Calculated properties

HSE06 on r²SCAN geometries gives an O atom (neighbours Ga at 1.86 Å (which has 4 O), Ga at 1.91 Å (4 O), In at 2.30 Å (5 O); 3.17 Å from the defect) at an O vacancy (charge +1; the missing O was bonded to 1 In and 2 Zn; nearest metals Zn at 2.1 Å, Zn at 2.2 Å, In at 2.2 Å, Zn at 3.5 Å and In at 5.0 Å) in low-density a-InGaZnO4 model with ρ = 5.24 g·cm⁻³ (remark: a learned potential made the glass; this form is never the stable one in HSE06) a spin-up minus spin-down s-electron count in the atomic PAW sphere of 0.006 electrons and an atomic p spin population (PAW sphere) of 0.032 electrons.